1. monoclinic Sn₂Si₃ (tin silicide) in Cm, #8, +1% (001) biaxial strain: r2SCAN meta-GGA strain energy per atom 2.095 meV atom⁻¹, mean biaxial stress (tension positive) 1.329 GPa
2. tetragonal MgLaLuO₄ (magnesium lanthanum lutetium oxide) in I4mm, #107: PBE+D3 computed direct band gap 3.061 eV
3. CaPbZr2O6 in P4/mmm: GGA-PBEsol cell parameter a 4.116 Å, c 8.242 Å, mass per unit volume 6.252 g/cc, mean NN distance 2.219 Å, smallest separation between any lead atom and another atom 2.911 Å
4. monoclinic TiSiN₂O in Cc, #9, +0.5% [001] uniaxial strain: GGA-PBEsol strain energy per atom 0.141 meV atom⁻¹, applied uniaxial stress (σ > 0 for tension) 0.666 GPa
5. monoclinic Cd₄SSeTe₂ in P2/m, #10: GGA-PBE density of states N(E) averaged over approximately EF ± 0.2 eV 0.266 states/eV per atom, G_VRH 22.72 GPa, Hill-averaged Young's modulus 59.85 GPa
6. Ni3Si5As in P3m1: r2SCAN meta-GGA (remark: doubtful: it includes the strain energy of another functional's geometry) formation energy per atom -0.26 eV/atom
7. trigonal RbAgBr₂ (rubidium silver bromide) in P3̄m1, #164: GGA-PBE formation energy per atom -1.05 eV/atom
8. hexagonal LuGaO₃ (lutetium gallium oxide) in P6₃/mmc, #194, -3.6% [11̄00] uniaxial strain: PBE0@PBE computed direct band gap 5.582 eV